Sr2RhO4 (1 0 3) in I4/mmm, half a layer of O termination above Sr | DFT-r2SCAN | tensile surface stress τ averaged over in-plane directions: -0.5 N/m
CsCu3S2 (10-13) in P-3m1, half a layer of CsCu2 termination above S, from the bulk band edges | r²SCAN+rVV10 | electron affinity: 2.9 eV
Nd3Au3Bi4 (2 1 1) in I-43d, Bi termination above Nd, from the bulk band edges | DFT-HSE06 (remark: 4f levels left out) | electron affinity: 3.5 eV
Mg3Se2S in Cc, Fe on Mg's site, site 4a at 0.0 0.24 0.51 | DFT-HSE06 | charge-state transition level (+1/0) referenced to the VBM: 0.97 eV | charge-state transition level (+1/0) under the CBM: 2.88 eV
4H-SiC in P63mc, K on C's site, site 2b at 1/3 2/3 0.44, in the growth that favours it most | r²SCAN with HSE06 band edges (remark: further charges may be stable) | ΔH_f (E_F = E_VBM + E_g/2): 11.52 eV
La3Si6N11 in P4bm, (111) surface, ending in 2 N over 2 Si and, on the other side, ending in La over 2 N | DFT-r2SCAN | γ_avg: 1.81 J m⁻² | E_SS − E_V (filled surface states): 0.18 eV | unoccupied surface-state depth (E_c − E_ss): 1.12 eV | average isotropic surface stress (positive = tensile): 0.0 N/m
CoNi5 (1 0 0) in C2/m, 2 Ni termination above CoNi | DFT-r2SCAN | workfunction: 4.8 eV
Gd2Zn6Ge3 in P-62m, (11-21) surface, ending in half a plane of Zn over 4 Zn | DFT-r2SCAN | workfunction: 3.9 eV
alpha-SnO, V_Sn-K_Sn associate | DFT-HSE06 (remark: the host may rearrange around K_Sn–v_Sn(-1); at or just beyond a band edge in HSE06) | charge-state transition level (-1/-3) referenced to the VBM: -0.05 eV | charge-state transition level (-1/-3) under the CBM: 0.66 eV
BiB2O4F in P32, N on O's site, site 3a at 0.15 0.35 0.6 | r²SCAN with HSE06 band edges | charge-state transition level (+1/0) referenced to the VBM: 0.52 eV | charge-state transition level (+1/0) under the CBM: 5.43 eV | charge-state transition level (0/-1) referenced to the VBM: 2.04 eV | charge-state transition level (0/-1) under the CBM: 3.91 eV
ordered HgSe0.5S0.5 (1 0 1) in I-42d, half a layer of Hg termination above Se | r²SCAN+rVV10 | outward relaxation of surface Hg atoms relative to the slab center: -1.10 Å
CdInSbTe in R3m, V_Te | DFT-HSE06 (remark: further charges may be stable) | charge-state transition level (+2/0) referenced to the VBM: 0.52 eV | charge-state transition level (+2/0) under the CBM: 0.29 eV